Simulation summary

r2SCAN gives an O atom (bonded to 2 In, 1 Ga and 1 Zn; to 1 In, 2 Ga and 1 Zn without the defect; 2.05 Å from the defect) at an O vacancy with one H 6.8 Å away (charge +1; as H on metal; the missing O was bonded to 2 In, 1 Ga and 1 Zn; the metals nearest to the vacant site are Zn at 1.9 Å, In at 1.9 Å, Ga at 2.3 Å, In at 2.5 Å and In at 3.4 Å) in amorphous In-Ga-Zn-O (In:Ga:Zn = 3:2:1) (remark: not checked against measurements; a learned potential made the glass; includes a lasting rearrangement of the glass; without the cell's charged background, about 0.2 eV higher per unit of positive charge; with the core hole its sign may differ) an initial-state contribution to the O 1s binding energy shift from the average over O atoms in the defect-free film of -0.19 eV and an initial-state oxygen 1s core-electron binding energy minus that of the same atom without the defect of -0.17 eV.

r2SCAN gives cleavage along a (0001) plane doped with Cu at Ru sites in ruthenium [P63/mmc] (Γ_Cu = 5.26 nm⁻² (1 per 3 primitive 2D cells), cell charge q = 0, cleaved between atomic planes spaced by 2.13 Å) (remark: not checked against measurements) a change in rigid work of separation per Cu atom relative to the pure crystal of -0.93 eV, a maximum traction under rigid separation of 35.7 GPa and a relative shift of the maximum traction from the pure-crystal value of -10.0 %.

PBE0-D3(BJ)//ωB97X-D3(BJ) gives the gas-phase abstraction Rh(EtCp)(chd) + OH → Rh(cyclo[CH2CHCHCHCHCH])(EtCp) + H2O (chd: 1,3-cyclohexadiene) (remark: the same calculation in ωB97M-V missed its lab check on activation energies; part of the path wasn't followed, so the barrier may be higher) an activation enthalpy at 298 K relative to the separated reactants on the doublet surface of -74.3 kJ mol⁻¹.

PBEsol on r²SCAN+rVV10 geometries gives an isolated slab with 8 metal-atom layers built from bulk ferroelectric Pca21 Hf0.5Zr0.5O2 in the (101) orientation (polar along c, Hf and Zr ordered in alternate layers, after adsorption of 1 NH3 on each face of the 37 Å² cell) (remark: not checked against measurements; includes the effect of the field from its faces' net charge; the bare film is only metastable; it may have no barrier to the lower form; only metastable) an average adsorption energy E_ads per NH3 molecule, referenced to the clean slab (negative if favourable) of -1.541 eV.

LDA gives polar orthorhombic (Pca21) Hf0.5Zr0.5O2 with Y on 6.25% of the cation sites and H on 3.12% of the anion sites (stress-free, single Hf15Zr15Y2O62H2 special quasirandom structure, collective polarization reversal through the Pbcm intermediate with oxygen crossing the cation planes) (remark: the same calculation in r2SCAN+rVV10 missed its lab check; real films switch at far lower fields) a forward-switching intrinsic Ec, from the steepest gradient of the energy–polarization path of 15.6 MV/cm and a theoretical intrinsic coercivity from the steepest slope of the polarization-reversal path, backward of 15.5 MV/cm.

RPBE//r²SCAN+rVV10 predicts that the reaction Ni(CO)4 → Ni(CO)3* + CO* (dissociative adsorption) on clean platinum (111) surface (surface supercell of 1.07 nm²) (remark: r2SCAN+rVV10 missed its lab check on barriers; its electronic state is in doubt) has an activation energy with respect to the adsorbed reactant of 0.03 eV, an ETS − E(separated reactants) of -1.16 eV and a reverse reaction barrier of 0.37 eV.

HISS gives a regular Si-O bond near the interface of HfO2/SiO2 on Si(110) (1.0 Å into the amorphous SiO2 from interface 1, the upper (110) face of Si against SiO2, total charge 0, reaction: among the atoms of Si-O + H2O, a step that breaks O-H and forms O-H, O-Hf and Si-O) (remark: one path at one site in one model; an end point may not be fully relaxed; may include a change elsewhere in the stack; not checked against measurements) an EFS − EIS of 0.34 eV.

r2SCAN predicts that a complex of a C-for-N substitution and a Sc-for-Al substitution in aluminum nitride (charge +3, atom: Sc with 3 N at 2.03 to 2.09 Å and 1 C at 2.38 Å, part of the defect) has a ground-state Bader charge of Sc of 1.84 e.

r²SCAN ΔSCF on r²SCAN+rVV10 geometries predicts that a surface Al atom (bonded to 5 O, and to O of the adsorbate; 3.4 Å below the adsorbate-free surface's top heavy atom) beside reacted OH (turned into H2O (with H from the slab, on Al)) on amorphous Al2O3 with 7.2 OH per nm² (coverage 0.90 per nm²) (remark: its lab check passed, but had no case like this; one small patch, and a learned potential made the glass; the surface is metastable, as it has a lower form; its calibration, in a metal, may not carry over; other products may be lower) has an Al 2p3/2 BE (vs. E_vac of the adsorbate-free surface, one-point calibration to experiment) of 79.23 eV.

binary-encounter-Bethe (BEB) theory on G0W0 levels//ωB97X-D3(BJ) gives gaseous AlEt2 (name: diethylaluminium) (remark: not checked against measurements) a Maxwellian-averaged ionization rate coefficient at an electron temperature of 2 eV of 9.2e-16 m³/s, a Maxwellian-averaged ionization rate coefficient at an electron temperature of 3 eV of 5.4e-15 m³/s, a Maxwellian-averaged ionization rate coefficient at an electron temperature of 5 eV of 2.9e-14 m³/s and a Maxwellian-averaged ionization rate coefficient at an electron temperature of 10 eV of 1.3e-13 m³/s.

RPBE//rev-vdW-DF2 predicts that CH3CH2O(ads) on C6H6-precovered Mo(110) with a C6H6 areal density of 1.7 × 10^14 cm⁻² (A = 1.75 nm²) (remark: the same calculation in rev-vdW-DF2 missed its lab check on clean surfaces; the clean surface's cell may differ in width) has a change in adsorption energy relative to the clean surface (positive = weaker binding) of 0.29 eV.

r2SCAN predicts that an interstitial O2 molecule in amorphous In-Ga-Zn oxide (In:Ga:Zn = 2:1:2) (charge state 0, triplet O2, neither O atom bonded to a metal) (remark: a learned potential made the glass) has a r(O–O) of 1.212 Å, an ω_max of the defect (harmonic, host fixed) of 1524 cm⁻¹ and a mean Bader charge on those oxygen atoms of -0.07 e.